| crystal | case | functional | remark | intrinsic coercive field from the path's steepest slope (forward) [MV/cm] | intrinsic coercive field from the path's steepest slope (backward) [MV/cm] |
|---|---|---|---|---|---|
| wurtzite AlN doped with 33.3% Sc on the cation sites, with the dopants aligned in continuous columns along the c axis | mechanically free, Al32Sc16N48 cell, homogeneous polarity inversion along the layered hexagonal pathway | r2SCAN | the same calculation in r2SCAN+rVV10 missed its lab check; real films switch at far lower fields | 17.7 | 17.7 |
| ZrO2:Ce (Pca2₁, Ce on 6.25% of cation sites) | -1% biaxially strained (111) film, disorder represented by a single Zr30Ce2O64 SQS, concerted polarization flip via Pbcm as the oxygens pass between cations from one side of their plane to the other | r2SCAN | the same calculation in r2SCAN+rVV10 missed its lab check; real films switch at far lower fields | 14.0 | 13.7 |
| wurtzite-structure GaN containing 8.33 at.% zinc and 8.33 at.% silicon relative to total cations | zero pressure, single Ga40Zn4Si4N48 SQS realization, uniform (no nucleation or domain walls) switching through the layered hexagonal structure | r2SCAN | the same calculation in r2SCAN+rVV10 missed its lab check; real films switch at far lower fields | 40.3 | 41.8 |
| Gd,Sc-codoped polar orthorhombic (Pca2_1) HfO2 with Gd on 3.12% and Sc on 3.12% of the cation sites and compensating vacancies on 1.56% of the O sites | stress-free, one Hf30GdScO63 SQS, homogeneous ferroelectric reversal along the tetragonal-mediated path | LDA | the same calculation in r2SCAN+rVV10 missed its lab check; real films switch at far lower fields | 14.8 | 13.6 |
| polar o-HfO2 co-doped with cation-site Ta (3.12%) and anion-site N (1.56%) | zero stress, single Hf31TaO63N SQS, homogeneous polarization switching via Pbcm, O ions crossing the cation planes | r2SCAN | the same calculation in r2SCAN+rVV10 missed its lab check; real films switch at far lower fields | 20.6 | 20.2 |
| Sc- and Ta-codoped o-HfO2 (Pca2₁), Sc at 3.12% and Ta at 3.12% of the cation sublattice | zero stress, single Hf30ScTaO64 SQS, homogeneous polarization switching via Pbcm, O ions crossing the cation planes | PBEsol | the same calculation in r2SCAN+rVV10 missed its lab check; real films switch at far lower fields | 18.0 | 18.0 |
| ZrO2:Te (Pca2₁, Te on 6.25% of cation sites) | zero stress, single Zr30Te2O64 SQS, homogeneous polarization switching via Pbcm, O ions crossing the cation planes | r2SCAN+rVV10 | this method missed its lab check; real films switch at far lower fields | 15.2 | 16.0 |
| polar Pca2₁ Hf0.5Zr0.5O2 containing Mg on 3.12% of cation sites together with compensating O-site vacancies on 1.56% of O sites | biaxially strained (-1%) (001) film, single Zr16Hf15MgO63 SQS, coherent polarization reversal through the tetragonal structure | PBEsol | the same calculation in r2SCAN+rVV10 missed its lab check; real films switch at far lower fields | 10.9 | 10.0 |